| formula | space group | case | functional | remark | result |
|---|---|---|---|---|---|
| 4H-SiC | P63mc | interstitial Ta, 4H polytype, charge +2, spin 1/2, about Cs symmetry, nucleus: C with 4 Si at 1.77 to 1.90 Å, 4.09 Å from the atom with the most spin, mean of 2 alike | r2SCAN on HSE06 geometries | in a test radical the isotropic part was over 25% off the all-electron value | ¹³C isotropic hyperfine parameter a_iso 11.8 MHz; axial component b of the carbon-13 hyperfine tensor (A∥ = a + 2b) 1.43 MHz |
| C | Fd-3m | Be on C's site next to O on C's site, charge +1, spin 1/2, about Cs symmetry, nucleus: C with 4 C at 1.53 to 1.55 Å, 2.42 Å from the atom with the most spin | hybrid DFT (HSE06) | - | ¹³C isotropic hyperfine parameter a_iso 15.7 MHz; axial component b of the carbon-13 hyperfine tensor (A∥ = a + 2b) 5.02 MHz; Voronoi atomic spin population ρ 0.035 electrons; atomic s spin population ρs (PAW sphere) 0.003 electrons; integrated p spin density inside the atomic PAW sphere 0.026 electrons |